First-principles data

compound  space group  case  theory  volume [A^3/atom]
YNiNS  R-3m  -  r2SCAN+D3(BJ)  16.4
Zn7S2Te5  R3m  -  Stillinger-Weber (force field)  25.9
ScGaK$_2$O$_4$  No. 10  -  HSE06  12.9
GaNaRb$_2$I$_4$  No. 10  under 4 GPa  LDA  32.4
PbAgSeF  No. 129  -  SevenNet-0 (machine-learned potential)  21.1
AlZn$_2$AgLa  No. 44  -  MACE-MPA-0 (machine-learned potential)  21.1
GaAl2BP4  R3m  -1.2% biaxial strain in the (0001) plane  PET-OMat-S (machine-learned potential)  18.2
Al$_2$Ga$_2$N$_3$Sb  No. 156  under 5 GPa  r2SCAN-L  14.1
MgBaAsF  No. 129  -  rev-vdW-DF2  23.7
Ga$_2$NbTa$_3$B$_2$  No. 8  -  PBEsol  14.7
In2SbTe  P4/mmm  -  PET-OMAD-S (machine-learned potential)  28.1
In$_4$NP$_3$  No. 160  (0001) in-plane biaxial strain of +1%  GFN1-xTB (tight binding)  24.7
Zr$_2$TeSe$_3$Cl$_4$  No. 8  -  rVV10  26.3
CaHN  No. 107  -  r2SCAN+D3(BJ)  11.5
half-Heusler RhScTe  -  -  rev-vdW-DF2  21.1
AlIn$_2$P$_2$As  No. 119  -  r2SCAN  24.6